LDA + Kubo-Greenwood on PBEsol geometries run on orthorhombic nickel monosilicide (Pnma), Mg randomly substituted for Si, 12.0 per 100 lattice sites, or 24% of the Si sites, atoms at rest, averaged over directions (remark: a cell changed shape, which a film might not allow) finished: residual resistivity ρ0 = 101 uOhm cm, residual resistivity per unit defect concentration = 8.4 μΩ cm per % of sites